Calculated properties

Formula & Symmetry & System & Functional & D(E) averaged from about 0.4 eV below to about 0.4 eV above E$_F$ [states/eV per atom] \\
\hline
Hf3CuZn8 & Cm & neutral N interstitial, 36-atom cell & optB88-vdW & 0.515 \\